compound	symmetry	method	remark	result	lab value
In₆N₃PAs₂	P31m	OFR2	-	mean density of states in a window of roughly ±0.4 eV centred on EF 0.142 states/eV per atom	-
Fr2CuAgSO3	Cm	HISS	-	computed energy gap 2.85 eV	-
Al2O3	Pbcn	HSE06 hybrid DFT	-	computed energy gap 7.57 eV	Al2O3 (phase not stated): band gap = 8.8 eV
CsGaAsH	P3m1	DFT (PBEsol)	doubtful	total (electronic + ionic) dielectric constant 13.1	-